Computed values

bare monoclinic HfO2(-111), Nb atom (in Cl4Nb; bonded to 4 Cl, and to 2 O of the surface) of reacted NbCl5 (split into Cl4Nb (on Hf and O) and Cl (on Hf)), coverage 0.76 per nm² by HSE06 ΔSCF on r2SCAN+rVV10 geometries (remark: not checked against measurements; other products may be lower; less sure, as electrons probably drifted into a level that the hole pulls down; less sure for a transition metal in a compound) -> Nb 3d5/2 core-level shift with respect to Nb bound to 5 Cl atoms in gaseous NbCl5 -1.86 eV